We ran TASK on r²SCAN+rVV10 geometries on HfS₂ (P-3m1) with 11.1% of the Hf sites occupied by V (1.7×10²¹ cm⁻³) (layered bulk crystal, periodic neutral dopants, pristine r2SCAN+rVV10 cell, no SOC) (remark: not checked against measurements) and found that its calculated Eg (undoped host) is 1.941 eV.

We ran GGA-PBEsol on layered hexagonal (held flat) GaN with Mg on 8.33% of the cation sites and Si on 8.33% of the cation sites (clamped to the wurtzite phase's (0001) plane at 0% biaxial strain, one quasi-random Ga40Mg4Si4N48 cell) (remark: not checked against measurements) and found that its relative energy (wurtzite film = 0) is 515.6 meV per formula unit.

We ran HSE on Zn on Al's site next to a vacancy of Al in alpha-Al2O3 [R-3c] (charge -2, spin 1, about C1 symmetry, nucleus: O with 4 Al at 1.85 to 2.08 Å, 2.29 Å from the atom with the most spin) and found that its isotropic ¹⁷O HFCC is -16.9 MHz, its ¹⁷O dipolar hyperfine coupling T (A∥ = a_iso + 2T) is -11.5 MHz, its electric quadrupole interaction constant eQV_zz/h of O-17 is 3.37 MHz, its EFG asymmetry (Vxx − Vyy)/Vzz is 0.65, its spin-up minus spin-down electron count in the atom's Voronoi cell is 0.131 electrons and its site-projected net spin of s character (PAW sphere) is 0.005 electrons.

We ran HSE on the complex formed by Al incorporated on the Hf sublattice and a Li interstitial in monoclinic hafnium dioxide [P2₁/c] (charge +1, spin 1/2, about C1 symmetry, nucleus: O with 1 Al at 1.90 Å, 1 Li at 1.92 Å, 1 O at 2.17 Å and 2 Hf at 2.20 to 2.74 Å, with the most spin) and found that its p-orbital spin population in the atom's PAW sphere is 0.440 electrons.

When an isolated O atom on unsupported monolayer MoS₂ (1H phase) with one upper-surface S vacancy is calculated with RPBE-D3(0) on r²SCAN+rVV10 geometries (remark: r2SCAN+rVV10 missed the one such barrier measured; bonds of the sheet break open; the guest pulls one of the sheet's atoms from its place; partly strain, at r2SCAN+rVV10's lattice constant), the energy of the penetration transition state with respect to the isolated atom is -0.56 eV, the relative energy at the transition state for passing through the sheet (reference ½ O₂) is 2.32 eV and the ETS for crossing the sheet vs an adatom on the pristine sheet is 2.84 eV.

When the Si-O bond hydrolysis of SiH₃-OH with H₃PO₄ assistance in aqueous medium (associative pathway, 3 additional explicit waters, etchant concentration 1 mol/L) is calculated with ωB97M-V/SMD//B3LYP-D4 (remark: this method missed its lab check), the relative electronic energy of the pre-reactive complex (separated reactants set to zero) is -33.0 kJ/mol, the relative electronic energy of TS1 (Si–O formation and H transfer, separated reactants set to zero) is 4.2 kJ/mol, the electronic energy ΔE of the addition intermediate referenced to the free reactants is 1.3 kJ/mol, the electronic energy of TS2 (Si-O bond cleavage and H transfer) relative to the separated reactants is 3.1 kJ/mol and the product complex (PC) electronic energy relative to infinitely separated reactants is -28.5 kJ/mol.

When the metal atom (of those within 4 Å) whose 1s level changes most at an O vacancy (charge +2) in a-InGaZnO (In:Ga:Zn = 3:2:1) is calculated with LAK ΔSCF on r²SCAN geometries (remark: not checked against measurements; a learned potential made the glass; without the cell's charged background, about 0.2 eV higher per unit of positive charge; some sites include a lasting rearrangement of the glass), the avg. ΔBE(Ga 2p) (9 Ga sites, vs. mean Ga BE of the defect-free film) is 0.33 eV, the Ga 2p BE shift vs. the defect-free film's Ga mean (lowest of 9 Ga sites) is -0.69 eV and the XPS binding-energy shift of Ga 2p from the gallium average in the defect-free film (highest value among 9 sites where the probed atom is Ga) is 0.86 eV.

When an In vacancy near the interface of Al2O3 on In0.5Ga0.5As(110) (2.6 Å into the In0.5Ga0.5As from interface 2, the lower (110) face of In0.5Ga0.5As against Al2O3, at a site bonded to 4 As, Fermi level at the VBM of In0.5Ga0.5As, against tetragonal In) is calculated with HISS (remark: one site in one model; includes a wider rearrangement of the stack; the defect moves or rebonds away from this site; a charge may be bound only by the small cell; an unsure charge correction; a hybrid's energy for a metal is a doubtful reference; not checked against measurements), the defect formation energy in charge state -3 is 3.58 eV.

When the complex formed by Sn incorporated on the Ga sublattice and a missing O atom in beta-gallia (4 O around the Ga site (mean 1.84 Å) and 3 Ga around the O site (mean 1.91 Å), M = 1 μ_B for charge +2, 0 μ_B for charge +1, charge +2 in its metastable form) is calculated with DD-r²SCAN (remark: one charge is never the lowest (negative U); the pair isn't bound at some charges; the host also self-traps holes; such values missed their lab check), the emission linewidth at 0 K for hole capture by the +1 charge state is 0.47 eV.

When an O atom (bonded to 1 In, 1 Ga and 1 Zn; to 1 In, 1 Ga and 2 Zn without the defect; 2.62 Å from the defect) at an O vacancy holding one H (charge -1; as H on metal; the missing O was bonded to 3 In and 1 Zn; nearest metals In at 2.1 Å, Zn at 2.3 Å, In at 2.4 Å, In at 2.4 Å and In at 3.1 Å) in a-InGaZnO (In:Ga:Zn = 1:3:6) is calculated with r²SCAN (remark: not checked against measurements; a learned potential made the glass; it may ionize in a larger cell; metals trap two of the electrons, and in HSE06 such forms are almost never as stable as charge +1; without the cell's charged background, about 0.2 eV higher per unit of positive charge; with the core hole its sign may differ), the O 1s XPS binding energy shift (initial-state approximation) referenced to the mean of all O sites in the defect-free film is -0.33 eV and the O 1s binding energy shift without final-state effects, relative to the same atom in the absence of the defect is -0.48 eV.

When the aqueous cleavage of the Zn-O bond of Zn(OH)(H2O)2-OIn(OH)2(H2O) (a cluster model of an oxide of In, Ga, Zn or Sn, such as IGZO or ITO) by HF with H3O⁺ (3 more waters included explicitly, 1 mol dm⁻³ etchant with its components already associated, metal first takes up the new ligand) is calculated with LC-ωPBE-D3(BJ)/SMD//B3LYP-D4 (remark: this method missed its lab check; the metal has fewer neighbors than in many solids, so may react far more easily than its film; the metal may hold too few waters; ωB97M-V's barriers on metals are below measured ones; forms with a further bridge, which can be much lower, were left out), the Gibbs free energy barrier at 25 °C (largest rise from the reactants or any preceding minimum) is 31.7 kJ/mol and the decadic logarithm of the Eyring–Polanyi rate per bond in s⁻¹ at 25 °C with the pre-formed etchant complex at 1 mol dm⁻³ is 7.2.

When a surface Zr atom (bonded to 6 O, and to N of the adsorbate; 0.9 Å below the adsorbate-free surface's top heavy atom) beside intact adsorbed trisilylamine on bare monoclinic ZrO2(-111) (coverage 0.75 per nm²) is calculated with r²SCAN ΔSCF on r²SCAN+rVV10 geometries (remark: its lab check passed, but had no case like this; its calibration, in a metal, may not carry over; at best metastable, as a reacted form is lower; less sure for a transition metal in a compound), the Zr 3d5/2 core-level binding energy (CLBE, from the surface's pre-adsorption vacuum level, aligned to one measured peak) is 186.66 eV.

When extra C atom at an interstitial site near the amorphous Al₂O₃/amorphous InGaZn₄O₇ interface (1.3 Å into the amorphous Al2O3 from interface 2, bonded to 2 O + 1 Zn at charge +2, bonded to 1 Al + 1 In + 2 O at charge 0) is calculated with r²SCAN (remark: one site in one model; includes a wider rearrangement of the stack; not converged with the cell's size; its depth differs with its charge; the same calculation in HSE06 missed its lab check), the Hubbard U of the defect level, U_eff, with q = +1 as the middle charge state is -0.68 eV.

When an N atom (in C8H20N2Si; bonded to H, C and Si) of reacted SiH2(NHtBu)2 (split into C8H20N2Si (on O and Ru) and 2 × H (on Ru)) on O(2×2)/Ru(0001) surface with hcp-site O at 1/4 ML coverage (coverage 0.57 × 10¹⁴ cm⁻²) is calculated with r²SCAN ΔSCF on r²SCAN+rVV10 geometries (remark: not checked against measurements; other products may be lower), the core-level N 1s binding-energy shift (relative to N bonded to H, C and Si in gaseous SiH2(NHtBu)2, after adding the adsorbate-free surface's work function) is -0.73 eV, the initial-state part of the N 1s shift (relative to N bonded to H, C and Si in gaseous SiH2(NHtBu)2, after adding the adsorbate-free surface's work function) is 1.09 eV and the final-state (screening) part of the N 1s shift (relative to N bonded to H, C and Si in gaseous SiH2(NHtBu)2, after adding the adsorbate-free surface's work function) is -1.82 eV.

We ran PBEsol ΔSCF on r²SCAN+rVV10 geometries on a C atom (in C9H24N3Zr; bonded to 3 H and N; one of 3 alike) of the adsorbed product of the step O-H* + Zr(NEtMe)4 → O-Zr(NEtMe)3* + HNEtMe on amorphous Ta₂O₅ surface at a coverage of 4.7 OH per nm² (coverage 0.79 × 10¹⁴ cm⁻²) (remark: its lab check passed, but had no case like this; one small patch, and a learned potential made the glass; the surface is metastable, as it has a lower form; the product may have lower forms) and found that its C 1s core-level binding energy (CLBE, from the surface's pre-adsorption vacuum level, aligned to one measured peak) is 290.18 eV.

When the reaction (CH3)2NNH2* → N(CH3)2* + NH2* on Ir(111) precovered with 1.9 (Cp) per nm² (1.61 nm² cell) is calculated with optB88-vdW//rev-vdW-DF2 (remark: the same calculation in rev-vdW-DF2 missed its lab check on clean surfaces' barriers; the layer has a lower arrangement that the search missed; any barrier to entering the layer is left out), the apparent activation energy relative to the gas-phase reactant is -1.15 eV.

When an O atom (bonded to 3 In; to 4 In without the defect; 3.31 Å from the defect) at interstitial H (charge -1; as a hydroxyl; nearest metals Zn at 2.4 Å, In at 2.6 Å, In at 2.9 Å, In at 3.0 Å and In at 3.0 Å) in indium zinc oxide (amorphous, 5 In per 1 Zn) is calculated with HSE06 on r²SCAN geometries (remark: such values missed their lab check; a learned potential made the glass; the structure isn't a minimum in HSE06; it may ionize in a larger cell; metals trap two of the electrons, and in HSE06 such forms are almost never as stable as charge +1; includes a lasting rearrangement of the glass), the ¹⁷O NMR quadrupolar coupling parameter C_Q is 4.11 MHz.

We ran HSE06 on r²SCAN geometries on an O atom (bonded to 1 In, 1 Ga and 1 Zn; 2.74 Å from the defect) at an O vacancy holding one H (charge -1; as H on metal; the missing O was bonded to 4 Zn; nearest metals Zn at 1.8 Å, Zn at 1.9 Å, Zn at 2.1 Å, Zn at 2.1 Å and Ga at 3.5 Å) in a-InGaZnO (In:Ga:Zn = 5:1:6) (remark: such values missed their lab check; a learned potential made the glass; it may ionize in a larger cell; metals trap two of the electrons, and in HSE06 such forms are almost never as stable as charge +1) and found that its ¹⁷O NMR quadrupolar coupling parameter C_Q is 4.22 MHz.

We ran LDA + Landauer transport on Mn solute at the fcc Rh Σ3 (112)[11̄0] STGB (dopant on Rh site, 1.41 dopant atoms/nm²) (remark: the same calculation in r2SCAN missed its lab check on pure metals' clean boundaries; the solute hardly binds there; the solute's site lies off the boundary plane; what a magnetic solute adds depends strongly on the functional; may not be converged) and found that its segregation-induced change in GB specific resistance is 0.036 fΩ m², its ASR (area-specific resistance) is 0.421 fΩ m², its 1 − T̄ (T̄ = mean electron transmission probability) is 49.1 % and its Landauer G/A is 1.169 ×10¹⁵ S/m².

We ran r²SCAN on a Ga atom (bonded to 4 O; 3.62 Å from the defect) at an O vacancy holding one H (charge +1; as H on metal; the missing O was bonded to 1 In and 2 Ga; nearest metals Ga at 1.6 Å, In at 2.2 Å, Ga at 2.8 Å, In at 3.4 Å and Ga at 3.6 Å) in indium gallium oxide (amorphous, 1 In per 1 Ga) (remark: such values missed their lab check; a learned potential made the glass; includes a lasting rearrangement of the glass) and found that its ⁷¹Ga quadrupole coupling constant (C_Q) is -18.7 MHz and its electric-field-gradient (EFG) asymmetry η is 0.77.

When near-interface V_O, amorphous SiO₂ on 1L MoS₂ (4.1 Å from interface 1 in a-SiO₂, coordinated by 2 Si) is calculated with HSE06+D3(BJ) (remark: one site in one model; one charge is only metastable; this method missed its lab check), the Et − EV (+1/0, ML MoS₂) is -1.84 eV, the (+1/0) CTL below the CBM of monolayer MoS₂ is 3.96 eV, the trap energy ET − EV for the +1/0 transition, with respect to the a-SiO₂ valence band is 0.88 eV and the EC − Et (+1/0, a-SiO₂) is 6.59 eV.

We ran RPBE on a single P adatom on Ni(100) and found that its nearest-neighbour distance to Ni at the saddle point for the most facile hop is 2.09 angstrom, its height above the topmost atom of the clean surface at the saddle point of the lowest-barrier hop is 1.64 angstrom, its Bader charge at the transition state for the most favourable hop is -0.12 e and its absolute value of the Hirshfeld-projected spin moment on the adatom, easiest-hop TS is 0.01 μ_B.

We ran LC-ωPBE-D3(BJ)/SMD//B3LYP-D4 on the aqueous reaction Si(OH)₃-OSi(NH₂)₃ + H2O (Si-O bond cleavage, silicon oxynitride cluster model) (model with 3 extra explicit waters, reacting associatively in pure water) (remark: this method missed its lab check) and found that its G(reactant complex) − G(separated reactants) at 25 °C is 0.8 kJ/mol, its Gibbs free energy of the first intermediate (adduct) relative to the separated reactants at 25 °C is 56.4 kJ/mol, its ΔG‡ of TS2 (2 H transfers) measured from the separated reactants at 25 °C is 71.9 kJ/mol, its G(INT2, adduct) − G(separated reactants) at 25 °C is 33.3 kJ/mol, its G(TS3, Si-O breaking) − ΣG(isolated reactants) at 25 °C is 52.4 kJ/mol and its Gibbs free energy change from the separated reactants to the product complex at 25 °C is 16.2 kJ/mol.

We ran HISS on an In vacancy near the interface of HfO₂ on In-terminated InAs(001) (in InAs, 1.0 Å from HfO₂/InAs interface 2, lower cation-terminated InAs(001) face, site coordinated by 2 As and 2 O) (remark: one site in one model; one charge is only metastable; the defect moves or rebonds away from this site; the same calculation in HSE06 missed its lab check) and found that its thermodynamic charge transition level ε(+3/+2) referenced to the InAs valence band maximum is 0.72 eV, its thermodynamic charge transition level ε(+1/0) referenced to the InAs valence band maximum is 1.16 eV, its thermodynamic charge transition level ε(+1/-1) referenced to the InAs valence band maximum is 1.03 eV and its thermodynamic charge transition level ε(0/-1) referenced to the InAs valence band maximum is 0.90 eV.